{"formula": "cobalt", "sg": "Fm-3m, #225", "case": "H adatom on the (111) surface, unreconstructed, B step (close-packed, triangular microfacet), vicinal (332), terrace width 11.3 Å, 1 H per 7.3 Å of step, H at the step bonded to 2 step-foot, 1 terrace and 1 step-edge Co", "xc": "DFT-PBEsol", "remark": "not checked against measurements; on a coarse k-mesh; may be a saddle", "relative energy (lowest-energy step site set to zero) [eV]": 0.24}